Computed values

r2SCAN+rVV10 gives PbAc2Br2 (lead actinium bromide) (R-3m) an absolute value of the nuclear quadrupole coupling constant of bromine of 32.1 MHz and a position of the highest-frequency peak in the bromine NQR spectrum of 16.0 MHz. r2SCAN+rVV10 gives C12H10CuN12 (P-1) an average QTAIM atomic volume of Cu of 9.9 Å³, an average QTAIM atomic volume of C of 8.2 Å³, an average QTAIM atomic volume of N of 16.7 Å³ and an average QTAIM atomic volume of H of 4.7 Å³. r²SCAN gives intermetallic ScCuAl4 (Cmcm) an unscreened Drude plasma frequency ħω_p of 3.77 eV, an unscreened plasma energy (minimum over polarisation directions) of 3.35 eV, an energy of the lowest plasmon mode of 15.33 eV, a solar absorptivity of the opaque material of 36 %, a light transmittance τ_v of a 10 nm layer of 12 % and a hyperbolic bandwidth of 0.00 eV. r2SCAN+U gives Sr2CoTiO6 (strontium cobalt titanium oxide) (Fm-3m) a net magnetization of 0.0 μB/atom. r²SCAN predicts that intermetallic V2Ru (C2/m) has an interband imaginary permittivity ε″ at 3 eV of 30 and an interband imaginary permittivity ε″ at 5 eV of 11. r²SCAN gives intermetallic Y3Cu (P4/mmm) a ħω_p of 2.08 eV, a root-mean-square Fermi velocity of 2.25 ×10⁵ m/s, a ρλ of 28.2 ×10⁻¹⁶ Ω m², a plasma frequency along the direction where it is lowest of 1.08 eV, a maximum Drude plasma frequency of 2.44 eV and a best-axis ρλ of 21.4 ×10⁻¹⁶ Ω m². r2SCAN+U gives Y2Mo2O7 (yttrium molybdenum oxide) (I41/a) a stiffness coefficient c11 of 315 GPa, a stiffness coefficient c12 of 145 GPa, a stiffness coefficient c13 of 129 GPa, a stiffness coefficient c33 of 321 GPa, a stiffness coefficient c44 of 88.5 GPa and a stiffness coefficient c66 of 103 GPa. r2SCAN+rVV10 gives C6H4CoN4O2 (P212121) a stiffness coefficient c44 of 17.2 GPa, a stiffness coefficient c55 of 8.4 GPa and a stiffness coefficient c66 of 9.0 GPa. r2SCAN+rVV10 gives Sr2LaYSe4 (strontium lanthanum yttrium selenide) (P2/m) a strontium 4d density of states at the Fermi energy per eV per strontium atom of 0.34, a lanthanum 5d density of states at the Fermi energy per eV per lanthanum atom of 0.98, a lanthanum 4f density of states at the Fermi energy per eV per lanthanum atom of 0.17, an yttrium 4d density of states at the Fermi energy per eV per yttrium atom of 1.01 and a selenium 4p density of states at the Fermi energy per eV per selenium atom of 0.061. r²SCAN predicts that RuRhCuGe (ruthenium rhodium copper germanide) (F-43m) has a real part of the dielectric function at 633 nm of 0.96 and an optical dielectric constant (imaginary part, 633 nm) of 16. r²SCAN gives Hf3SnB (hafnium tin boride) (Cmcm) an optical reflectivity R at 450 nm of 44 %, an optical reflectivity R at 550 nm of 47 %, an optical reflectivity R at 633 nm of 48 % and an optical reflectivity R at 650 nm of 48 %. r²SCAN predicts that Co4PdSe8 (cobalt palladium selenide) (F-43m) has a stiffness coefficient c11 of 93.1 GPa, a stiffness coefficient c12 of 65.9 GPa and a stiffness coefficient c44 of 32.6 GPa.